Simulation summary

crystal  space group  method  remark  top optical phonon [cm-1]
tetragonal ordered TiAuAl₀.₅In₀.₅  P-4m2  DFT (LDA)  without LO-TO splitting  302
monoclinic Ga3 In3 Se4 Te2  Cm  PET-MAD-S 1.6+D3(BJ) (machine-learned potential)  without LO-TO splitting  292
monoclinic As1 Bi1 Nb1 Ta1  Cm  PET-MAD-S 1.6 (machine-learned potential)  without LO-TO splitting  266
VNb  Pmm2  DFT-HSE06  doubtful: it relaxed to a cell whose proportions differ from the given one's by over 8%; without LO-TO splitting  290